First-principles data

[NbO(H2PO4)2(OH)(H2O)2](aq), octahedral, singlet, ligand bound by 2 phosphoryl O, protonated at phosphoryl O ×4; ligand, in any protonation state: phosphate by ωB97M-V/SMD//B3LYP-D4 with 12 explicit outer waters -> Σq_IAO(outer H2O) 0.40 e
aqueous [Sr(C2H5O7P2)(H2O)7]⁻, dodecahedral, singlet, ligand bound by 1 phosphoryl O, protonated at alcohol O and phosphoryl O; ligand, in any protonation state: 1-hydroxyethane-1,1-diphosphonate by ωB97M-V/SMD//B3LYP-D4 with 12 explicit outer waters -> Σq_IAO(outer H2O) -0.26 e
[Pd(C2H4NO2)2](aq), square planar, singlet, ligand bound by 2 amine N and 2 carboxyl O; ligand, in any protonation state: glycinate by ωB97M-V/SMD//B3LYP-D4 with 12 explicit outer waters -> Σq_IAO(outer H2O) -0.18 e
aqueous [Te(C2HO4)(OH)3(H2O)2], octahedral, singlet, ligand bound by 1 carboxyl O, protonated at carboxyl O; ligand, in any protonation state: oxalate by ωB97M-V/SMD//B3LYP-D4 with 12 explicit outer waters -> Σq_IAO(outer H2O) 0.15 e